Calculated properties

Crystal, Symmetry, Case, Theory, Remark, Result
"molybdenum (100) (clean starting surface, added sulfur coverage 10.1 nm⁻²)", -, "recoil ejection of Mo from the surface, Mo given 11.1 eV along the outward surface normal, 9 Mo-Mo and 4 Mo-S bonds to the rest of the surface, Δz = 1.56 Å below the highest atom, 0.79 nm² cell, 0 K, single run", r2SCAN molecular dynamics, -, force pulling the Mo back (at 107.43 fs) 1.40 eV/Å; force pulling the Mo back (at 132.28 fs) 0.98 eV/Å; force pulling the Mo back (at 157.76 fs) 0.65 eV/Å; force pulling the Mo back (at 187.49 fs) 0.64 eV/Å; force pulling the Mo back (at 221.46 fs) 0.30 eV/Å
MoSi2, "I4/mmm, no. 139", Os at an interstitial site, RPBE on r2SCAN geometries, not checked against measurements; may not be converged with the cell's size, solution energy (against bulk Os) 5.96 eV
amorphous Ga-Zn oxide (Ga:Zn = 5:1), -, "O atom (bonded to 3 Ga; 3.56 Å from the defect) at an O vacancy (charge 0; the missing O was bonded to 3 Ga; nearest metals Ga at 1.5 Å, Ga at 1.6 Å, Ga at 2.1 Å, Ga at 3.6 Å and Ga at 3.7 Å)", r2SCAN, such values missed their lab check; a learned potential made the glass, quadrupole coupling C_Q of ¹⁷O 4.23 MHz; field-gradient asymmetry η 0.89
"amorphous multicomponent oxide with In, Ga and Zn cations in a mole ratio of 2:1:2", -, "O atom (bonded to 2 In and 1 Zn; 2.95 Å from the defect) at an O vacancy (charge +2; the missing O was bonded to 2 In, 1 Ga and 1 Zn; nearest metals Zn at 2.0 Å, Ga at 2.5 Å, In at 2.6 Å, In at 2.7 Å and Ga at 2.8 Å)", r2SCAN, such values missed their lab check; a learned potential made the glass, quadrupole coupling C_Q of ¹⁷O 5.47 MHz; field-gradient asymmetry η 0.64
reaction Ir(MeCp)(cod)* → Ir(cod)* + (MeCp)* on Ir(111) precovered with 5.6 NH per nm², -, "1.61 nm² cell, cod: 1,5-cyclooctadiene", r2SCAN+rVV10//rev-vdW-DF2, the same calculation in rev-vdW-DF2 missed its lab check on clean surfaces' barriers; the layer has a lower arrangement that the search missed; the search may have missed a lower arrangement of the layer; DFT didn't follow the whole path; it binds differently on the clean surface; the clean surface's value is doubtful, "energy of the transition state less that on the clean surface, both relative to the gas 1.30 eV"
amorphous In-Ga oxide (In:Ga = 1:2), -, "Ga atom (bonded to 4 O at 1.84 to 1.99 Å), defect-free, quenched sample 7", HSE06 on r2SCAN geometries, such values missed their lab check; a learned potential made the glass, quadrupole coupling C_Q of ⁷¹Ga 26.5 MHz
"Si-doped BP (F-43m, 6.25% of P sites substituted, 2.7×10²¹ cm⁻³)", -, "periodic charge-neutral doping, pristine r2SCAN lattice constants, SOC not included", TASK on r2SCAN geometries, the same calculation in HSE06 missed its lab check, calculated change in the band gap on doping (between the host-like band edges) -0.137 eV
bare Pt(111), -, "ordered monolayer of the alcohol C10H5F17O (R-OH → RO* + ½ H2, R = 1H,1H,2H,2H-perfluorodecyl), 3.75 molecules per nm², 1 per cell", r2SCAN+rVV10 on rev-vdW-DF2 geometries, this kind of calculation missed its lab check; such changes were mostly too negative, change in work function on coating 0.36 eV
Ru(CH2CHCH2)2(cod) adsorbed on Ru(0001) precovered with 10.1 H per nm², -, "1.59 nm² cell, cod: 1,5-cyclooctadiene", RPBE//rev-vdW-DF2, the same calculation in rev-vdW-DF2 missed its lab check on clean surfaces; it may split as it lands; the search may have missed a lower arrangement of the layer, change in adsorption energy from the clean surface (positive if weaker) 0.09 eV
rutile TiO2, -, Mo at an interstitial site, r2SCAN with HSE06 band edges, a lower state may be missing; less sure for a partly filled d or f shell; the host's gap is unsure; the guest may have taken a host atom's site, transition level above valence band (+4/+2) 2.60 eV; transition level below conduction band (+4/+2) 0.78 eV
amorphous HfO2 on amorphous InGaZn4O7, -, In atom (bonded to 5 O at 2.01 to 2.19 Å; 2.0 Å from the defect's centre; 1.9 Å into the amorphous InGaZn4O7 from the interface) at an O vacancy with added 2 H (charge +4; 1.0 Å into the amorphous InGaZn4O7 from the interface) in a stack, HSE06, one small model of the interface; includes a wider rearrangement of the stack; the passivant doesn't stay bonded at the defect, intrinsic-atomic-orbital (IAO) charge of In (ground state) 1.07 e
"Ca-Sn co-doped h-BN-like GaN (16.7% Ca, 16.7% Sn of cation sites), constrained to be planar", -, "stress-free, Ga32Ca8Sn8N48 SQS supercell, one configuration", r2SCAN+rVV10, -, effective coordination number of N 3.7; mean bond length of N 2.029 Å
alpha-Al2O3, R-3c, "N on O's site next to Si on Al's site, charge +1, spin 1/2, about C1 symmetry, nucleus: N with 1 Si at 1.80 Å and 3 Al at 1.93 to 2.16 Å, part of the defect and with the most spin", HSE06, -, principal ¹⁴N hyperfine value (smallest in size) -16.1 MHz; principal ¹⁴N hyperfine value (middle in size) -16.2 MHz; principal ¹⁴N hyperfine value (largest in size) 100 MHz; core-polarization part of the isotropic ¹⁴N hyperfine coupling -38.1 MHz
reaction Rh(C2H4)2(acac)* → Rh(C2H4)(acac)* + C2H4* on Rh(211) precovered with 7.9 NH per nm², -, "1.78 nm² cell, acac: acetylacetonate", optB88-vdW//rev-vdW-DF2, "the same calculation in rev-vdW-DF2 missed its lab check on clean surfaces' barriers; a lower path, on which other bonds change too, may exist; it binds differently on the clean surface", "energy of the transition state less that on the clean surface, both relative to the gas 2.69 eV"
an extra Ag atom in amorphous SiOₓ with x = 1.5, -, "charge 0, mean over cells' lowest sites", PBEsol on r2SCAN geometries, not checked against measurements; the glass is a bond-switching model; charge or spin leaves the guest in some cells, solution energy (against bulk Ag) 2.29 eV; solution energy (against a free Ag atom) -0.80 eV
"H-terminated Ge(100)-(2×1), one H per dimer atom, with 2.3 HCl per nm² adsorbed", -, 1.28 nm² supercell, r2SCAN+rVV10, "a rebuilt layer, which a real surface needn't reach; from a provisional projection", mean H-Ge ICOHP (added H bonded to 1 Ge) -6.05 eV; mean H-Ge bond order ICOBI (added H bonded to 1 Ge) 0.93
elementary step Si3H8* → SiH3SiH2SiH2* + H* on CoSi(100) (Co/Si termination) precovered with 1.9 ethylcyclopentadienyl (EtCp) per nm², -, supercell area of 1.56 nm², rev-vdW-DF2, "the barrier may be too low, as DFT didn't follow the whole path", Si-H distance in the transition state (breaking bond) 2.52 Å; magnitude of the transition state's imaginary frequency (rigid slab) 483 cm-1; net Bader charge on the adsorbate in the transition state -0.17 e; zero-point correction to the forward barrier -0.09 eV
ScN, Fm-3m, "in tension along [110], other stresses relaxed", r2SCAN, past the first instability in r2SCAN, "transverse strain (along [001], at 37.5% tensile strain) -7.6 %"
amorphous SiO2 with 4.1 OH per nm², -, "surface Si atom (bonded to 3 O, and to F of the adsorbate; level with the adsorbate-free surface's top heavy atom) beside adsorbed atomic F, coverage 0.69 per nm²", HSE06 ΔSCF on r2SCAN+rVV10 geometries, "its lab check passed, but had no case like this; one small patch, and a learned potential made the glass; the surface is metastable, as it has a lower form; a bond of the surface opens", "core-level Si 2p3/2 binding energy (from the vacuum level of the adsorbate-free surface, calibrated to one measured line) 109.62 eV; core-level Si 2p3/2 binding-energy shift (relative to the substrate's own line) 0.71 eV"
diffusion of the pair of substitutional C and a vacancy on Si sites along the Σ5 (310)[001] symmetric tilt grain boundary in fluorite CoSi2, -, -, PBEsol, not checked against measurements; not relaxed in its magnetic state, segregation energy from the same defect in bulk CoSi2 (negative if bound) -2.60 eV
gaseous Ti(GeH3)(NMe2)3, -, name: tris(dimethylamido)(germyl)titanium, r2SCAN-D4//ωB97X-D3(BJ), not checked against measurements, vertical ionization energy 7.58 eV; adiabatic ionization energy 7.06 eV; vertical electron affinity -0.06 eV; adiabatic electron affinity 0.64 eV; anion vertical detachment energy 1.16 eV
zinc-blende GaAs, -, "substitutional S on the As site next to a vacancy on the Ga sublattice, charge -1, spin 1/2, about Cs symmetry, nucleus: As with 4 Ga at 2.45 to 2.50 Å, 4.17 Å from the atom with the most spin, mean of 2 alike", PBEsol on HSE06 geometries, -, quadrupole coupling eQVzz/h of ⁷⁵As 12.9 MHz; net spin on the atom (in its Voronoi cell) 0.037 electrons
Al(CH3)2Cl(ad) → Al(CH3)2(ad) + Cl(ad) on NiAl(110) (Al/Ni-terminated) with dmap precoverage 2.4 nm⁻², -, "1.64 nm² cell, dmap: 1-dimethylamino-2-propoxide", harmonic transition-state theory on RPBE//rev-vdW-DF2, "the layer has a lower arrangement that the search missed; any barrier to entering the layer is left out; may be too fast, as any rise to the separated fragments isn't counted", "log10 of the reaction probability per collision from the gas (300 °C, if the layer doesn't block it) -8.8"
AlN(10-10) terminated by one F per surface Al atom and one H per surface N atom, -, "recoil ejection of Al from the surface, outward normal impulse on the aluminum atom, bound to the surface via 4 nitrogen neighbors and recessed 2.45 Å from the highest atom, 0.93 nm² simulation cell at 0 K", r2SCAN, not checked against measurements, frozen-atom removal energy (to take neutral Al far away with every atom frozen) 13.99 eV
YAG (Y3Al5O12), -, "substitutional Pd on the Al site, 16a site, CN = 6 (O), d_avg = 1.92 Å", DD-RSH-CAM, this charge state isn't settled, "distance from the Pd atom to its nearest neighbour, O (charge +3) 1.96 Å; displacement of the Pd atom from the lattice site (charge +3) 0.01 Å"
the reaction cyclo[C(CH3)CH2CH2CH2CH]* → cyclo[C(CH3)CH2CH2CHCH]* + H* on Hf/N-terminated HfN(100), -, -, harmonic transition-state theory on RPBE//rev-vdW-DF2, "the reactant is unbound in this method, so this means little", log10 of the forward rate constant in s⁻¹ (200 °C) 4.2; log10 of the forward rate constant in s⁻¹ (300 °C) 5.7; log10 of the forward rate constant in s⁻¹ (400 °C) 6.9
non-crystalline Ga2O3, -, "Ga atom (with a share of the trapped electrons; neighbours O at 1.86, 1.97 and 1.97 Å; nearest metal Ga at 2.62 Å; 1.56 Å from the defect) at an O vacancy (charge 0; the missing O was bonded to 3 Ga; nearest metals Ga at 1.6 Å, Ga at 1.7 Å, Ga at 1.8 Å, Ga at 3.2 Å and Ga at 3.4 Å)", LAK ΔSCF on r2SCAN geometries, not checked against measurements; a learned potential made the glass, core-level Ga 2p binding-energy shift (relative to its element's mean in the defect-free film) -0.54 eV
β-Si3N4(0001) with NH2 at 6.0 × 10¹⁴ cm⁻² and NH at 6.0 × 10¹⁴ cm⁻², -, "reaction N-SiH2(NEt2)* + NH2 → N-SiH2(NEtCHMe)* + NH3 (hydrogen abstraction by a radical; following N-H* + SiH2(NEt2)2 → N-SiH2(NEt2)* + HNEt2; the grafted Si is bonded to one NH of the surface), cell area 1.50 nm²", r2SCAN+rVV10, no other adsorption site was searched, zero-point correction to the adsorption energy before reaction 0.04 eV
gaseous RhF4, -, name: rhodium tetrafluoride, binary-encounter-Bethe (BEB) theory on G0W0 levels//ωB97X-D3(BJ), not checked against measurements, total electron-impact ionization cross section at 15 eV 0.112 Å²; total electron-impact ionization cross section at 20 eV 1.47 Å²; total electron-impact ionization cross section at 30 eV 4.35 Å²; total electron-impact ionization cross section at 50 eV 7.39 Å²; total electron-impact ionization cross section at 70 eV 8.67 Å²; total electron-impact ionization cross section at 100 eV 9.31 Å²
"amorphous multicomponent oxide with In, Ga and Zn cations in a mole ratio of 2:3:1", -, "O atom (bonded to 2 In, 1 Ga and 1 Zn at 1.96 to 2.33 Å), defect-free, melt-quenched sample 6", HSE06 on r2SCAN geometries, such values missed their lab check; a learned potential made the glass, quadrupole coupling C_Q of ¹⁷O -2.17 MHz
GaAl3P4, "P-43m, no. 215", "substitutional Au on the Ga site, ordered phase of the alloy", HSE06, "spin-orbit coupling matters here, and is left out; less sure for a partly filled d or f shell", transition level above valence band (+1/0) 0.20 eV; transition level below conduction band (+1/0) 2.11 eV; transition level above valence band (0/-1) 0.90 eV; transition level below conduction band (0/-1) 1.41 eV; transition level above valence band (-1/-2) 1.34 eV; transition level below conduction band (-1/-2) 0.96 eV
V_O–H complex near the Si(001)/Si4O5N2 interface, -, "in the amorphous Si4O5N2, 1.5 Å away from interface 1", r2SCAN, one site in one model; the passivant doesn't stay bonded at the defect; its rebonding leaves an atom further out short of a bond; not checked against measurements, binding energy (positive if bound) relative to a free H atom (charge 0 before and after) 1.31 eV